Simulation summary

[spin-polarized r²SCAN+rVV10 on geometries relaxed without spin] shorted metal-ferroelectric-metal structure of Pca2_1 Hf0.5Zr0.5O2(001) with Ti-terminated TiN(111) as top and bottom electrodes, 8 cation planes thick, ordered alloy, rock-salt TiN strained to fit the film, abrupt single-domain model, polarization counted from cubic fluorite, polarized from bottom to top, with one added H atom between cation planes 5 and 6 from the bottom, one per 79 Å², neutral cell (remark: not checked against measurements; the film became distorted at an interface): E_f of the added H vs. H2 at 0 K (uncorrected) = -0.05 eV